[r2SCAN+rVV10] silicon (001) (clean, 2x1 reconstruction), band of the antisymmetric Si-H stretch of SiH2 bonded to two Ge (one mode per cell) at the reacting site after the step SiH2(g) → SiH2* (at neighbouring atoms of two dimers in one row (bare Ge and bare Ge)), 2.4 nm² cell (remark: not checked against measurements; this method's intensities are noisy on Si and Ge, and weak ones by twofold or more; the product may have lower forms): IIR per cell (E ⊥ surface) = 31 km/mol
[HSE06 on r2SCAN geometries] amorphous InGaZnO4, O atom (bonded to 1 In, 1 Ga and 1 Zn; 2.46 Å from the defect) at interstitial H (charge -1; as H on metal; nearest metals Ga at 1.5 Å, Zn at 2.3 Å, Ga at 2.5 Å, Ga at 2.9 Å and Zn at 3.0 Å) (remark: such values missed their lab check; a learned potential made the glass; the structure isn't a minimum in HSE06; usually not the lowest form at this charge): ¹⁷O QCC (C_Q) = 5.41 MHz
[rev-vdW-DF2] bare Cu(100), ordered monolayer of the thiol C12H10S (R-SH → RS* + ½ H2, R = biphenyl-4-yl), 3.94 molecules per nm², 2 per cell (remark: this kind of calculation missed its lab check; without the metal adatoms that real thiolates bind; such changes were mostly too negative): Φ_coated − Φ_uncoated = -1.33 eV
[DFT-LDA] Al₀.₇₅Sc₀.₂₅N:Y (16.7 cat%), layered hexagonal structure with the layers fixed flat, stress-free, one quasi-random Al28Sc12Y8N48 cell (remark: not checked against measurements): relative energy (wurtzite phase = 0) = 74.9 meV per formula unit
[transition-state theory on ωB97M(2)//PBE0-D3(BJ) with Lindemann falloff] the gas-phase reaction HMe-amd → CH3NCCH2 + CH3NH2, HMe-amd: N,N'-dimethylacetamidine (remark: the same calculation in ωB97M-V missed its lab check on main-group rates): log10(k/s⁻¹) at 300 °C and 100 Pa N₂ = -16.3
[a mean-field microkinetic model on rev-vdW-DF2 (worse than guessing on published processes)] thermal RhSi ALD (first pulse: [RhCl(CO)₂]2, second pulse: SiH₃CH₃, substrate: Si-terminated RhSi(011), prototype: MnP, axes: b < a < c), doses: 10 Pa for 2 s then 100 Pa for 10 s, with 5 s purges (remark: this model missed its lab check; growth from the precursor alone may be false; the model has no sink for the precursor's carbon, so any that stays limits growth; some by-products' volatility is assumed; saturation is unsure, as dense layers rebuild the surface; self-limited growth, with solid C favoured; the amount may depend on the film's assumed reach): net areal density of Rh atoms added per cycle at 200 °C = 6.1 atoms/nm², net areal density of Si atoms added per cycle at 200 °C = 4.9 atoms/nm², net areal density of Rh atoms added per cycle at 300 °C = 25 atoms/nm², net areal density of Si atoms added per cycle at 300 °C = 31 atoms/nm²
[r2SCAN+rVV10//rev-vdW-DF2] atomic Co adsorbed on Co/Si-terminated CoSi(100) precovered with 12.8 Si per nm², 1.56 nm² cell (remark: the same calculation in rev-vdW-DF2 missed its lab check on clean surfaces; the surface itself rearranges; the layer rearranges into a higher form than its reference, and a lower one may exist; the slab's lower magnetic state isn't used): formation energy referenced to solid Co = 0.02 eV
[harmonic transition-state theory on optB88-vdW//rev-vdW-DF2] the reaction Cu(P(CH3)3)(Cp)* + H* → Cu(P(CH3)3)* + CpH* on Al-terminated θ-CuAl2(001) (remark: the same calculation in rev-vdW-DF2 missed its lab check on barriers; only an estimate, as no saddle converged): log10 of the forward reaction rate per site in s⁻¹ at unit coverages and 200 °C = 8.7, log10 of the forward reaction rate per site in s⁻¹ at unit coverages and 300 °C = 9.2, log10 of the forward reaction rate per site in s⁻¹ at unit coverages and 400 °C = 9.5, log₁₀(k_−1/s⁻¹), reverse step, per site with θ = 1 for each reacting adsorbate, T = 300 °C = 1.3
[PBE0-D3(BJ)//ωB97X-D3(BJ)] gas-phase protolysis Mo(CH2CHCH2)Cp(CO)2 + HCOOH → Mo(CH2CHCH2)(HCOO)(CO)2 + CpH (remark: the same calculation in ωB97M-V missed its lab check on transition metals' reaction enthalpies): enthalpy of reaction at 298 K = 113.4 kJ mol⁻¹
[HISS] O interstitial in an amorphous Ga-Zn mixed oxide (Ga:Zn = 5:1 by moles of metal), at a site where it rests at charge 0 as a peroxide ion, with O bonded to Ga at 1.94 Å, Ga at 2.03 Å, and O bonded to Ga at 1.91 Å, Ga at 2.08 Å (remark: a learned potential made the glass; not checked against measurements, and a related check on crystals missed; a single hole may be bound too weakly; one site in one model; a lower form of another sort isn't counted): U_eff = -1.16 eV
[rev-vdW-DF2] adsorbate-free Ag(111) surface, ordered monolayer of the thiol C10H5F17S (R-SH → RS* + ½ H2, R = 1H,1H,2H,2H-perfluorodecyl), 2.32 molecules per nm², 1 per cell (remark: this kind of calculation missed its lab check; without the metal adatoms that real thiolates bind; such changes were mostly too negative): Φ_coated − Φ_uncoated = 0.27 eV
[scalar-relativistic r2SCAN] an isolated pair of neutral Mg and I atoms, lowest electronic state found, positive if the I end is positive: dipole at 1.1 Å internuclear separation = 2.21 D, dipole at 1.2 Å internuclear separation = 1.86 D, dipole at 1.3 Å internuclear separation = 1.47 D, dipole at 1.4 Å internuclear separation = 1.07 D, dipole at 1.5 Å internuclear separation = 0.70 D, dipole at 1.6 Å internuclear separation = 0.38 D
[B2GP-PLYP-D3(BJ)//ωB97X-D3(BJ)] the gas-phase dissociative electron attachment e⁻ + MoH4 → MoH3⁻ + H (remark: not checked against measurements): thermodynamic threshold energy at 0 K = 1.33 eV
[LC-ωPBE-D3(BJ)/SMD//B3LYP-D4 with no outer waters] aqueous conversion of [Al(C4H4O4)(H2O)5]⁺ (octahedral, singlet, ligand bound by 1 carboxyl O) to [Al(C4H5O4)(OH)(H2O)4]⁺ (octahedral, singlet, ligand bound by 1 carboxyl O, protonated at carboxyl O), balanced by liquid water; ligand, in any protonation state: succinate (remark: not checked against measurements): standard Gibbs energy change at 25 °C = 6.0 kJ mol⁻¹
[ωB97M-V//ωB97X-D3(BJ)] gas-phase fragmentation [HfF₂(NH₃)]⁺ → [HfF₂]⁺ + NH₃ (remark: not checked against measurements): 0 K dissociation energy = 2.60 eV
[r2SCAN meta-GGA] amorphous-phase Ga₂O₃, Ga atom (with a share of the trapped electrons; neighbours O at 1.88, 1.98 and 2.04 Å; nearest metal Ga at 2.63 Å; 1.52 Å from the defect) at an O vacancy (charge 0; the missing O was bonded to 3 Ga; nearest metals Ga at 1.5 Å, Ga at 1.6 Å, Ga at 2.5 Å, Ga at 3.3 Å and Ga at 3.3 Å) (remark: such values missed their lab check; a learned potential made the glass): ⁷¹Ga quadrupole coupling C_Q (eQV_zz/h) = -29.0 MHz, quadrupolar asymmetry parameter ηQ = 0.73
[rev-vdW-DF2//PBE0-D3(BJ)] the gas-phase reaction Co(CO)4 → Co(CO)3 + CO (remark: the same calculation in ωB97M-V missed its lab check): reaction enthalpy at 298 K = 159.7 kJ mol⁻¹
[optB88-vdW//rev-vdW-DF2] HCO adsorbed on the Si-terminated (101̄1) surface of hexagonal MoSi₂ (remark: the same calculation in rev-vdW-DF2 missed its lab check): formation energy relative to CH₄(g), H₂O(g) and H₂(g) = 0.86 eV
[r2SCAN+rVV10] Ge-doped rutile TiO₂ (1 Ge replacing Ti in 8 formula units), (110) film at +2% biaxial strain, space group C2/m, the ideal rutile cell's axes a ≤ b (remark: this method missed its lab check; functionals disagree on whether it's polar; for one orientation of the dopants; the soft mode is very sensitive to the pseudopotentials; r2SCAN+rVV10 missed a lab check of how strain shifts anatase's soft mode; undoped rutile TiO2 comes out much too soft): soft-mode frequency ωs in the a direction = 25 cm^-1, soft phonon frequency for polarization along b = 25 cm^-1, frequency of the c-polarised soft phonon = 25 cm^-1, ratio of the soft-mode dielectric strength to the ionic permittivity along a = 0.56, Δε_soft/ε_ion along b = 0.56, soft-mode fraction of the ionic dielectric tensor component ε_ion,cc = 0.72
[ωB97M(2)//PBE0-D3(BJ)] gas-phase reaction CH3CHCHC(CH3)O → CH3CHCHCO + CH3: reaction enthalpy at 298 K = 360.6 kJ mol⁻¹
[G0W0@PBEsol on r2SCAN+rVV10 geometries] perovskite compound BaSnO₃, (001) film at +1% biaxial strain, space group P4/mmm (remark: not checked against measurements): computed energy gap = 2.5 eV
[PBEsol + defect scattering theory] Al₃Sc in No. 221, Hf at the Sc position (Hf_Sc) (remark: not checked against measurements): residual resistivity per atomic percent in the dilute limit = 1.27 μΩ cm per at.%
[LAK on r2SCAN geometries] In-Zn-O in the amorphous phase (In:Zn at. ratio 1:3), Zn atom (bonded to 5 O; 3.79 Å from the defect) at an O vacancy (charge 0; the missing O was bonded to 1 In and 3 Zn; nearest metals Zn at 1.7 Å, In at 1.9 Å, Zn at 1.9 Å, Zn at 2.2 Å and Zn at 3.0 Å) (remark: such values missed their lab check; a learned potential made the glass; it may ionize in a larger cell): ⁶⁷Zn NMR quadrupolar coupling parameter C_Q = 15.6 MHz
[r2SCAN meta-GGA] wurtzite Al₀.₇₅Sc₀.₂₅N doped with 8.33% Y on the cation sites, (0001) film at -2% biaxial strain, one quasi-random Al32Sc12Y4N48 cell, single domain (remark: the same calculation in r2SCAN+rVV10 missed its lab check): clamped-film piezoelectric coefficient d33,f along the film normal = 6.81 pm/V
[scalar-relativistic ωB97M-V] Co–Nb pair (neutral atoms, isolated), lowest electronic state found, relative to the separate atoms (remark: not checked against measurements): interatomic potential energy U(r) at r = 0.25 Å = 11207.4 eV, interatomic potential energy U(r) at r = 0.3 Å = 7263.5 eV, interatomic potential energy U(r) at r = 0.35 Å = 4845.7 eV, interatomic potential energy U(r) at r = 0.4 Å = 3377.0 eV, interatomic potential energy U(r) at r = 0.45 Å = 2410.8 eV, interatomic potential energy U(r) at r = 0.5 Å = 1758.7 eV
[r2SCAN+rVV10] hydroxylated monoclinic ZrO2(-111), with 4.5 bridging OH per nm², reaction Mo(MeCp)(CO)2(NO) → Mo(MeCp)(CO)(NO)* + CO (Mo(MeCp)(CO)2(NO) = dicarbonyl(methylcyclopentadienyl)(nitrosyl)molybdenum), 1.33 nm² cell: newly formed Mo-O bond length in the product = 2.13 Å
[HSE06 ΔSCF on r2SCAN geometries] 4H-SiC in P63mc, C on Si's site next to interstitial O, 4H polytype, charge 0, on the Si site with 4 C at 1.88 to 1.89 Å and the C site with 4 Si at 1.88 to 1.90 Å, atom: C with 4 C at 1.56 to 1.70 Å, part of the defect (remark: such values missed their lab check): ΔEB(C 1s) relative to the perfect-crystal C site average = 3.18 eV
[detailed balance with unit sticking on RPBE//rev-vdW-DF2] NH₃ adsorbed on the Al-terminated Al₃Ti(110) surface (remark: the same calculation in rev-vdW-DF2 missed its lab check on binding energies): log10(kd/s⁻¹) for desorption at 200 °C = 10.3, log10(kd/s⁻¹) for desorption at 300 °C = 11.0, log10(kd/s⁻¹) for desorption at 400 °C = 11.5
[r2SCAN meta-GGA] ZrReSi in No. 189, r2SCAN structure: average Fermi velocity = 3.90 ×10⁵ m/s
[LC-ωPBE-D3(BJ)/SMD//B3LYP-D4 with no outer waters and a literature proton hydration energy] aqueous deprotonation reaction [CrF₂(H₂O)₄]⁺ → [CrF₂(OH)(H₂O)₃] + H⁺ (remark: the same calculation in ωB97M-V/SMD missed its lab check; the method's mean absolute error on like measurements is 4.1 log units): −log Ka at 25 °C = 6.0
[transition-state theory on optB88-vdW//r2SCAN+rVV10] amorphous Si₃N₄ with surface densities of 4.3 NH₂ and 4.3 NH per nm², reaction [C2H2N3]* + MoCl5 → Cl* + [C2H2N3]MoCl4 at a full inhibitor layer of 1,2,4-triazole (bound by triazole + NH2* → C2H2N3* + NH3; 3.4 per nm²), 1.16 nm² cell, gas at 10 Pa (remark: not checked against measurements; from a constrained structure, not a true saddle; its edge-sharing tetrahedra may be unusually reactive; one patch of a glass that a learned potential made; the slab has a lower form; with estimated vibrations): Arrhenius activation energy of the reaction from the adsorbed state at 400 °C = 2.43 eV, common logarithm of the forward reaction rate coefficient (per second, from the adsorbed state) at 400 °C = -5.0, decadic logarithm of the reverse reaction rate constant, k in s⁻¹, at 400 °C = 2.1, decadic logarithm of the reaction probability per incident molecule at 400 °C = -12.6
[r2SCAN-D4//ωB97X-D3(BJ)] ionizing electron–Pt(CO)₂(PH₃) collision in the gas phase that yields the Pt(CO)(PH₃) cation, a neutral CO fragment and 2 free electrons (remark: not checked against measurements): thermodynamic threshold energy at 0 K = 9.52 eV